DFT results

With r²SCAN on r²SCAN+rVV10 geometries, we obtain for a surface Ti atom (bonded to 8 Si, and to O of the adsorbate; 0.1 Å above the adsorbate-free surface's top heavy atom; one of 2 alike) beside intact adsorbed Si(OEt)4 on clean C54-TiSi2(001) (coverage 0.64 per nm²) (remark: the thin slab distorts; the surface is metastable, as it has a lower form) a Bader charge of Ti (ground state) of 1.40 e and a Bader charge of Ti (with the core hole, counting its charge) of 0.99 e.
Calculations on Ti on the La site (TiLa) in hexagonal lanthanum sesquioxide (charge -1, atom: Ti with 4 O at 1.94 to 2.02 Å, part of the defect) with r²SCAN (remark: the ground state's spin is unsure) yield a Bader charge of Ti (ground state) of 1.51 e.
Calculations on the Ti-C pair (TiHf–CO) in hafnium zirconate (HfZrO4) (Pc, monoclinic) (polar orthorhombic phase, Hf and Zr in alternate (001) planes, charge +2, on the O site with 2 Hf at 2.04 to 2.13 Å and 1 Zr at 2.17 Å, atom: Ti with 6 O at 1.95 to 2.21 Å and 1 C at 1.98 Å, part of the defect) with r²SCAN yield a Bader charge of Ti (ground state) of 2.09 e.
Calculations on a surface Ti atom (bonded to 5 O, and to Cl of the adsorbate; 1.3 Å below the adsorbate-free surface's top heavy atom; one of 2 alike) beside the adsorbed product of the step Si2Cl6 → SiCl3* + SiCl3* (SiCl3 = trichlorosilyl) on bare rutile TiO2(110) (coverage 0.87 per nm²) with r²SCAN on r²SCAN+rVV10 geometries (remark: the product may have lower forms) yield a Bader charge of Ti (ground state) of 2.30 e.